DD-PBE0 on HSE06 geometries predicts that Fe on Sn's site in rutile SnO2 (P42/mnm) (charge -1, spin 5/2, about D2h symmetry, nucleus: Sn with 6 O at 2.04 to 2.09 Å, 3.16 Å from the atom with the most spin, mean of 2 alike) (remark: the isotropic part lacks core polarization) has an isotropic ¹¹⁹Sn hyperfine coupling a of -11.2 MHz and an axial ¹¹⁹Sn hyperfine coupling b (A∥ = a + 2b) of -1.02 MHz.